DFT results

Compound; Space group; Case; Functional; Result
CuAuO2; R-3m; at 4 GPa; DFT-PBE; volumetric strain -2.858 %
Zn2STe; R3m; +0.8% biaxial strain in the (0001) plane; PBE+D3; "hole conductivity effective mass (directional harmonic mean) 0.189 m₀; E(ε) − E(0) 1.110 meV atom⁻¹; half-trace of the in-plane stress tensor (compression negative) 0.913 GPa"
AuAgPdSn; P3m1; -; DFT-PBE; formation energy 0.1 eV per atom
Fe6ZnSi; P2/m; -; DFT-PBE; formation energy 0.0 eV per atom
GdFeCoGe2; I-4m2; -; SevenNet-l3i5 (machine-learned potential); compression modulus 121 GPa
ThSi; P6_3/mmc; +3% uniaxial strain along [0001], other dimensions held; DFT-PBEsol; lowest zone-center optical phonon frequency (negative if imaginary) 60.73 cm^-1
WN; P6_3mc; -2.4% biaxial strain in the (0001) plane; SCAN; "density of states within about 0.2 eV of the Fermi energy 0.573 states/eV per atom; average Fermi velocity 4.594 10⁵ m/s; E(ε) − E(0) 23.54 meV atom⁻¹; half-trace of the in-plane stress tensor (compression negative) -13.11 GPa"
NaBa3BiO6; R-3c; +1% uniaxial strain along [1-100]; MACE-MPA-0 (machine-learned potential); cell volume per atom 18 Å^3/atom